LaYCu2 (Fm-3m), (110) surface, 9.9 Å film by PBEsol -> vacuum work function 2.97 eV